Computed values

At the PBE level, zinc-blende AgI ((001) in-plane biaxial strain of +1.5%) shows a D_calc of 5.324 g/cm³, a ⟨d_NN⟩ of 2.877 Å, a minimum first-shell distance around I of 2.877 Å, a maximum distance from I to its first-shell neighbors of 2.877 Å and a strain component in the direction normal to (001) of -2.353 %. Experimentally, unstrained AgI (miersite, F-43m) has a density of 5.67 g/cm³ (calculated from X-ray cell).

At the PBE+D3(BJ) level, Se3 Te3 Ti2 V1 in P3m1, trigonal shows a D_calc of 6.285 g/cm³, a ⟨d_NN⟩ of 2.587 Å, an a-axis lattice constant of 3.534 Å and a ⟨d⟩ from the Ti site to its 6 NNs of 2.641 Å.

According to r2SCAN, HfZr2SiO8 in Cm has a D_calc of 5.595 g/cm³, a ⟨d_NN⟩ of 1.916 Å, an a-axis lattice constant of 10.95 Å, a unit-cell edge length b of 3.922 Å, a unit-cell edge length c of 7.648 Å and an angle between the a and c axes of the conventional cell of 110.8 deg.

According to r2SCAN, GaAlNBi in Pmm2 has a D_calc of 6.807 g/cm³, a ⟨d_NN⟩ of 2.162 Å, an a-axis lattice constant of 3.247 Å, a unit-cell edge length b of 3.965 Å, a unit-cell edge length c of 6.057 Å and a ⟨d⟩ from the Bi site to its 6 NNs of 3.001 Å.

At the PBE+D3(BJ) level, Hg1 I1 P1 Zn1 in P3m1, trigonal shows a D_calc of 6.435 g/cm³, a ⟨d_NN⟩ of 2.547 Å, an a-axis lattice constant of 4.089 Å, a unit-cell edge length c of 7.553 Å and a ⟨d⟩ from the P site to its 4 NNs of 2.383 Å.

At the r2SCAN level, ordered In0.75Al0.25N in Pm, monoclinic shows a D_calc of 6.256 g/cm³, a ⟨d_NN⟩ of 2.021 Å, an a-axis lattice constant of 5.556 Å, a unit-cell edge length b of 3.419 Å, a unit-cell edge length c of 5.973 Å and an angle between the a and c axes of the conventional cell of 90.24 deg.

At the PBE level, Fe1 Ga1 O3 in Pm-3m, cubic shows a D_calc of 5.542 g/cm³, a ⟨d_NN⟩ of 2.021 Å, an a-axis lattice constant of 3.733 Å and a ⟨d⟩ from the Ga site to its 12 NNs of 2.639 Å. Experiment gives Fe1 Ga1 O3 (Pna21) a density of 5330 kg/m³.

At the r2SCAN level, C1 Si7 in Amm2, orthorhombic shows a D_calc of 2.486 g/cm³, a ⟨d_NN⟩ of 2.143 Å, an a-axis lattice constant of 3.645 Å, a unit-cell edge length b of 7.356 Å, a unit-cell edge length c of 10.39 Å and a ⟨d⟩ from the C site to its 4 NNs of 2.064 Å.

At the PBEsol level, Ge1 In2 O6 Zn1 in I4/m, tetragonal shows a D_calc of 6.993 g/cm³, a ⟨d_NN⟩ of 1.939 Å, an a-axis lattice constant of 5.504 Å, a unit-cell edge length c of 7.268 Å and a ⟨d⟩ from the In site to its 4 NNs of 2.221 Å.

At the PBE level, Al3 N8 P3 in R-3m, rhombohedral shows a D_calc of 3.998 g/cm³, a ⟨d_NN⟩ of 1.760 Å, an a-axis lattice constant of 5.468 Å, a unit-cell edge length c of 13.76 Å and a mean first-shell distance at the P site of 1.782 Å.

At the PBEsol level, ZnSc2O4 spinel ((001) in-plane biaxial strain of +1%) shows a D_calc of 4.391 g/cm³, a ⟨d_NN⟩ of 2.045 Å, a minimum first-shell distance around Sc of 2.096 Å, a maximum distance from Sc to its first-shell neighbors of 2.110 Å and a strain component in the direction normal to (001) of -1.011 %.

According to PBE, N3 V2 Zr1 in C2/m, monoclinic has a D_calc of 6.465 g/cm³, a ⟨d_NN⟩ of 2.060 Å, an a-axis lattice constant of 13.40 Å, a unit-cell edge length b of 3.047 Å, a unit-cell edge length c of 6.046 Å and an angle between the a and c axes of the conventional cell of 101.9 deg.